{"compound": "FePd₂PtNi₄", "space_group": "#47", "system": "keeping the FeCo₂PtNi₄ lattice", "method": "v2-sregTM", "DOS near EF (about ±0.2 eV) [states/eV per atom]": 0.973, "DOS spin polarization near EF [%]": -56.45, "max. atomic spin moment ms [μB]": 2.917}
{"compound": "Ir₇Ga₃", "space_group": "#12", "method": "LDA", "DOS near EF (about ±0.2 eV) [states/eV per atom]": 1.019}
{"compound": "AgF2", "space_group": "Immm", "method": "rev-vdW-DF2", "DOS near EF (about ±0.2 eV) [states/eV per atom]": 0.586, "⟨vF⟩ [10⁵ m/s]": 1.926}
{"compound": "RhCu₄Al₅", "space_group": "#12", "system": "+1.5% biaxial strain parallel to (010)", "method": "MS0", "DOS near EF (about ±0.2 eV) [states/eV per atom]": 0.278}
{"compound": "Ti₅Mg₂", "space_group": "#12", "system": "ε_[010] = +0.75%, uniaxial", "method": "PBEsol", "DOS near EF (about ±0.2 eV) [states/eV per atom]": 1.288, "strain energy [meV/atom]": 0.073, "uniaxial stress (+ tensile, − compressive) [GPa]": 0.441}
{"compound": "L12 TiRh₃", "system": "+1.2% biaxial strain parallel to (110)", "method": "MVS", "remark": "doubtful: the k-mesh, or the interpolation on it, may be too coarse", "DOS near EF (about ±0.2 eV) [states/eV per atom]": 0.964}
{"compound": "D1a WNi₄", "system": "ε_[110] = +2.4%, uniaxial", "method": "vdW-DF3-opt2", "DOS near EF (about ±0.2 eV) [states/eV per atom]": 0.901}
{"compound": "HfPdP", "space_group": "#189", "system": "keeping the HfPdAs lattice", "method": "r²SCAN", "DOS near EF (about ±0.2 eV) [states/eV per atom]": 0.531}
{"compound": "NbMoS₄", "space_group": "#160", "system": "at p = 4.5 GPa", "method": "HSE06+D3(BJ)", "remark": "doubtful: the average over energy may be far from the value at the Fermi level itself, and can even change the other way", "DOS near EF (about ±0.2 eV) [states/eV per atom]": 0.307}
{"compound": "NiAs-type ZrTe", "method": "HSE06", "DOS near EF (about ±0.2 eV) [states/eV per atom]": 0.308}
{"compound": "WGe₂", "space_group": "#139", "system": "(001) biaxial strain, ε∥ = +3.6%, ε⊥ = 0", "method": "PBEsol", "DOS near EF (about ±0.2 eV) [states/eV per atom]": 0.289, "⟨vF⟩ [10⁵ m/s]": 4.098, "strain energy [meV/atom]": 51.60, "average in-plane normal stress (+ tensile, − compressive) [GPa]": 14.11}
{"compound": "MnFe₇", "space_group": "#139", "method": "r²SCAN", "DOS near EF (about ±0.2 eV) [states/eV per atom]": 0.389, "DOS spin polarization near EF [%]": -4.90, "max. atomic spin moment ms [μB]": 2.546}